Computed values

Within r2SCAN + Landauer transport, W at a (10-11)[1-210] STGB in hcp Ru (on Ru sites, solute coverage 7.6 atoms/nm²) (remark: this method missed its lab check on pure metals' clean boundaries; may not be converged) is found to have an added area-specific resistance vs. the undoped boundary of 0.21 fΩ m², a specific resistance of 0.494 fΩ m², a mean electron reflectance of 44.5 % and a Landauer G/A of 0.9015 ×10¹⁵ S/m².

Within LAK + Landauer transport, P at the (221)[1-10] Σ9 STGB of fcc Rh (interstitial, 1.15 solute atoms/nm²) (remark: the same calculation in r2SCAN missed its lab check on pure metals' clean boundaries; may not be converged) is found to have an added area-specific resistance vs. the undoped boundary of 0.031 fΩ m², a specific resistance of 0.427 fΩ m², a mean electron reflectance of 49.3 % and a Landauer G/A of 1.153 ×10¹⁵ S/m².

the L1_2-Al3Sc Σ5(210)[001] STGB with interstitial C (2.68 solute atoms/nm²) was studied in LAK + Landauer transport (remark: the same calculation in r2SCAN missed its lab check on pure metals' clean boundaries), where its added area-specific resistance vs. the undoped boundary equals 0.91 fΩ m², its specific resistance equals 2.48 fΩ m², its mean electron reflectance equals 58.8 % and its Landauer G/A equals 0.2369 ×10¹⁵ S/m².

Ag at the Σ7 (321)[-111] symmetric tilt grain boundary in fcc Cu (substituting for Cu, 4.18 solute atoms per nm²) was studied in LAK + Landauer transport (remark: the same calculation in r2SCAN missed its lab check on pure metals' clean boundaries; the solute changed the boundary's structure; may not be converged), where its added area-specific resistance vs. the undoped boundary equals 0.031 fΩ m², its specific resistance equals 0.193 fΩ m², its mean electron reflectance equals 18.1 % and its Landauer G/A equals 0.9356 ×10¹⁵ S/m².

substitutional Al on the Ir site at the 52.2° Σ75 (3 -4 0)/(2 -11 10) asymmetric grain boundary in CsCl-type IrAl (antisite coverage 2.98 atoms/nm², most stable arrangement identified) was studied in PBEsol with spin–orbit coupling + Landauer transport (remark: the same calculation in r2SCAN missed its lab check on pure metals' clean boundaries; includes any change in the boundary's own structure; a lower structure may exist; may not be converged), where its added area-specific resistance vs. the undoped boundary equals -0.25 fΩ m².

Within PBEsol + Landauer transport, Cl substituting for Co at the Σ3 (112)[1-10] symmetric tilt grain boundary in fluorite CoSi2 (2.89 solute atoms/nm²) (remark: the same calculation in r2SCAN missed its lab check on pure metals' clean boundaries; the solute changed the boundary's structure; may not be converged) is found to have an added area-specific resistance vs. the undoped boundary of 0.59 fΩ m², a specific resistance of 2.20 fΩ m², a mean electron reflectance of 64.2 % and a Landauer G/A of 0.2925 ×10¹⁵ S/m².

the MnP-type NiSi (110) twin boundary with Co in place of Si (2.94 solute atoms/nm²) was studied in r2SCAN + Landauer transport (remark: this method missed its lab check on pure metals' clean boundaries; what a magnetic solute adds depends strongly on the functional; may not be converged), where its added area-specific resistance vs. the undoped boundary equals 0.46 fΩ m², its specific resistance equals 1.63 fΩ m², its mean electron reflectance equals 49.7 % and its Landauer G/A equals 0.3043 ×10¹⁵ S/m².

O atom occupying an interstitial site at the asymmetric Σ23 (5 -14 3)/(-5 -13 6) interface between bcc Mo grains misoriented by 40.5° (rank 1 among 86 sites, lowest MLIP energy first, solute density 0.66 nm⁻²) was studied in r2SCAN + Landauer transport (remark: this method missed its lab check on pure metals' clean boundaries), where its added area-specific resistance vs. the undoped boundary equals 0.027 fΩ m², its specific resistance equals 0.954 fΩ m², its mean reflection coefficient for electrons arriving from the (5 -14 3) grain equals 54.1 %, its mean reflection coefficient for electrons arriving from the (-5 -13 6) grain equals 53.4 % and its Landauer G/A equals 0.5633 ×10¹⁵ S/m².